Simulation summary

ZrMoS4 (P-6m2) by vdW-DF2 (remark: doubtful) => density of states within about 0.2 eV of the Fermi energy 0.124 states/eV per atom
TaTiN2 (Imm2) by DFT-r2SCAN => density of states within about 0.2 eV of the Fermi energy 0.663 states/eV per atom, average v_F 2.452 10⁵ m/s
MoReS2Se2 (P-6m2), +2.4% biaxial strain in the (0001) plane by DFT-PBE => density of states within about 0.2 eV of the Fermi energy 0.527 states/eV per atom
TiSnS2Se2 (C2/m) by SCAN => density of states within about 0.2 eV of the Fermi energy 0.230 states/eV per atom